compound & symmetry & case & method & distance from the Ti atom to its nearest neighbour, Ga (charge +2) [Å] & distance from the Ti atom to its nearest neighbour, Ga (charge +1) [Å] \\
\hline
Ga7AlAs8 & F-43m & interstitial Ti, an ordered alloy & DD-RSH-CAM & 2.68 & 2.63 \\